Computed values

HSE06 predicts that Pd on the Hg site in cinnabar (mercury sulfide) (1 in 12) has a theoretical widest gap near the Fermi level of 1.377 eV and a theoretical gap between filled and empty levels of 1.377 eV. Measurements on undoped HgS (hexagonal, P3121) find a band gap of 2.0 eV (300 K). HISS gives hexagonal CaSr5 in P-62m an elastic constant C33 of 30.98 GPa, an elastic constant C44 of 5.11 GPa, a Poisson's ratio (Hill average) of 0.277, a longitudinal speed of sound in a polycrystal of 2.973 km/s, a transverse speed of sound in a polycrystal of 1.651 km/s and an elastic Debye temperature of 143.0 K.